First-principles data

ZrTiBi [I4/mmm, #139], (110)-oriented surface, ZrBi-terminated, with Ti beneath by DFT (r2SCAN) => workfunction 3.67 eV
HfTi$_2$Pt$_4$Sb$_4$ [I$\bar{4}$2m, #121], (001)-oriented surface, terminated by a half layer of Pt, with HfSb$_2$ beneath by DFT (r2SCAN) => workfunction 4.56 eV
CaRhIn [Pnma, #62], (101)-oriented surface, CaRh-terminated, with Ca beneath by DFT (r2SCAN) => workfunction 2.98 eV
SrMo$_6$Se$_4$S$_4$ [P1, #1], (100)-oriented surface, terminated by a half layer of Sr, with S beneath by DFT (r2SCAN) => workfunction 4.31 eV